Calculated properties

r2SCAN ΔSCF run on monoclinic ZrO2 (P21/c), Sc on Zr's site next to Ti on Zr's site, charge -1, atom: Ti with 7 O at 1.83 to 2.37 Å, part of the defect (remark: such values missed their lab check, which had only other elements) finished: Ti 2p BE shift referenced to the titanium-on-zirconium defect with charge 0 = -0.28 eV, Ti 2p initial-state CLS vs. Ti_Zr (q = 0) = -0.34 eV, core-hole screening contribution to the Ti 2p binding-energy shift with respect to substitutional Ti_Zr with charge 0 = 0.06 eV
PBEsol ΔSCF on r2SCAN geometries run on rock salt magnesium monoxide, Ti incorporated on the Mg sublattice neighboring a missing Mg atom, charge 0, atom: Ti with 6 O at 1.89 to 2.12 Å, part of the defect (remark: such values missed their lab check, which had only other elements; less sure, as charge may have moved towards the hole) finished: Ti 2p BE shift referenced to the titanium-on-magnesium defect with charge +2 = -0.93 eV